With HISS, we obtain for a Si vacancy with added 3 H near the interface of SiO2 on 4H-SiC(11-20) (2.3 Å from interface 1, 4H-SiC side) (remark: one site in one model; the defect moves or rebonds away from this site; its rebonding leaves an atom further out short of a bond; not checked against measurements) a binding energy of 3 H relative to free atoms (positive = bound), in charge state +1 before and after of 9.21 eV, a binding energy (positive if bound) relative to 3 free H atoms (Fermi level at the VBM of 4H-SiC) of 8.03 eV and a binding energy (positive if bound) relative to 3 free H atoms (Fermi level at mid-gap of 4H-SiC) of 11.13 eV.